Computed values

r2SCAN+rVV10 with HSE06 band edges run on ZrS3 (space group Cmcm), S vacancy, site 8g at 0.2 0.91 0.25, in the growth that favours it most finished: defect formation energy at the valence band maximum (q = 0) = 0.28 eV
r2SCAN+rVV10 run on Ca3YSe4 (calcium yttrium selenide) (space group Cmmm), (010) slab, outermost layer CaYSe2, subsurface Ca2Se2 finished: WF = 2.12 eV